{"compound": "germanium ditelluride", "space_group": "I-42d", "method": "HSE06", "calculated widest band gap in the vicinity of the Fermi level [eV]": 0.377, "calculated energy gap between occupied and unoccupied states [eV]": 0.377, "expt.": "GeTe2 (phase not stated): optical gap = 0.81 eV (film, annealed at 160 °C, partly crystallised, Tauc plot)"}
{"compound": "niobium oxytriiodide", "space_group": "C2", "method": "GW (G0W0@r2SCAN)", "calculated widest band gap in the vicinity of the Fermi level [eV]": 2.117, "calculated energy gap between occupied and unoccupied states [eV]": 2.117}
{"compound": "phenacite-type germanium nitride", "system": "Zn(Ge) defect, 1 in 18", "method": "DD-RSH-CAM", "calculated widest band gap in the vicinity of the Fermi level [eV]": 1.335, "calculated energy gap between occupied and unoccupied states [eV]": 0.000, "M_tot per cell [μ_B]": 2, "largest local magnetic moment (spin contribution) [μ_B]": 0.668}
{"compound": "SnCdRb2Cl6", "space_group": "R-3", "system": "Ba(Rb) defect, 1 in 8", "method": "HSE06", "calculated widest band gap in the vicinity of the Fermi level [eV]": 3.031, "calculated energy gap between occupied and unoccupied states [eV]": 0.000}
{"compound": "cadmium sulfide", "space_group": "R3m", "method": "HSE06", "calculated widest band gap in the vicinity of the Fermi level [eV]": 2.170, "calculated energy gap between occupied and unoccupied states [eV]": 2.170, "expt.": "CdS (phase not stated): band gap = 2.42 eV (direct, bulk)"}
{"compound": "HfCaGeO5", "space_group": "C2/c", "system": "N(O) defect (site 1 of 3), 1 in 20", "method": "RS-DDH", "calculated widest band gap in the vicinity of the Fermi level [eV]": 4.071, "calculated energy gap between occupied and unoccupied states [eV]": 4.071, "M_tot per cell [μ_B]": 1, "largest local magnetic moment (spin contribution) [μ_B]": 0.715}
{"compound": "Zr2Hf2SSe7", "space_group": "P3m1", "method": "r2SCANh", "calculated widest band gap in the vicinity of the Fermi level [eV]": 1.149, "calculated energy gap between occupied and unoccupied states [eV]": 1.149}
{"compound": "NiLi2O3", "space_group": "C2/m", "system": "Cu(Ni) defect, 1 in 8", "method": "TASK", "remark": "doubtful", "calculated widest band gap in the vicinity of the Fermi level [eV]": 0.371}
{"compound": "Sr2Bi2O2S3", "space_group": "C2/m", "method": "HSE06", "calculated widest band gap in the vicinity of the Fermi level [eV]": 2.104, "calculated energy gap between occupied and unoccupied states [eV]": 2.104}
{"compound": "Al7P2AsSb4", "space_group": "R3m", "system": "Si(Sb) defect (site 1 of 4), 1 in 16", "method": "HSE06", "remark": "doubtful: differences from other cells or methods may come from unequal k-meshes, smearings or other settings", "calculated widest band gap in the vicinity of the Fermi level [eV]": 0.949}
{"compound": "Hg2OCl", "space_group": "P-1", "system": "F(O) defect, 1 in 8", "method": "HSE06", "calculated widest band gap in the vicinity of the Fermi level [eV]": 2.396, "calculated energy gap between occupied and unoccupied states [eV]": 0.000}
{"compound": "cubic calcium metasilicate perovskite", "space_group": "Pm-3m", "system": "Fe(Si) defect, 1 in 8", "method": "PBEsol+U+SOC", "remark": "doubtful: the moment doesn't fit the electron count, so bands are partly filled on this k-mesh", "calculated widest band gap in the vicinity of the Fermi level [eV]": 2.840, "calculated energy gap between occupied and unoccupied states [eV]": 0.000}
{"compound": "V2HfSrO8", "space_group": "P-3m1", "system": "neutral v(O) defect (1-fold site), 36-atom cell", "method": "HSE06", "remark": "doubtful: a hybrid seldom loses a moment, so this one has probably kept a false state from its start", "calculated widest band gap in the vicinity of the Fermi level [eV]": 2.627, "calculated energy gap between occupied and unoccupied states [eV]": 2.086, "M_tot per cell [μ_B]": 0.000, "largest local magnetic moment (spin contribution) [μ_B]": 0.000}
{"compound": "CdPb3SSe3", "space_group": "P1", "system": "Ga(Cd) defect, 1 in 4", "method": "HSE06", "remark": "doubtful: the cells may differ in a second way, such as a distortion that only some of them made, so their differences needn't come from the stated change", "calculated widest band gap in the vicinity of the Fermi level [eV]": 0.714}
{"compound": "chalcopyrite zinc germanium nitride", "method": "HSE06", "calculated widest band gap in the vicinity of the Fermi level [eV]": 3.019, "calculated energy gap between occupied and unoccupied states [eV]": 3.019, "expt.": "ZnGeN2 (Pna21): band gap = 3.4 eV (direct)"}
{"compound": "Zr2CuNaF11", "space_group": "P-1", "method": "HSE06", "remark": "doubtful", "calculated widest band gap in the vicinity of the Fermi level [eV]": 5.097}